Calculated properties

Formula	Symmetry	Functional	Density of states at the Fermi energy [per eV per atom]
Nb4CTe5	C2/m	r2SCAN meta-GGA	0.30
Ag3Au4Ge	I4/mmm	r2SCAN meta-GGA	0.27
Mg3AuAl3Si2	P-62m	r2SCAN meta-GGA	0.21
WNi2Zn	P4/mmm	r2SCAN meta-GGA	0.62
LaPt4Al	Cmmm	r2SCAN meta-GGA	0.28
La2CoNi3	R-3m	r2SCAN meta-GGA	0.68
La4NiSn3	Pmm2	r2SCAN meta-GGA	0.76
LaMnGe2	P21/m	r2SCAN meta-GGA	0.53